Calculated properties

ordered ZnSe<sub>0.25</sub>S<sub>0.75</sub> [I-42m]
functional: DFT-r2SCAN
E<sub>form</sub>: -0.9 eV atom⁻¹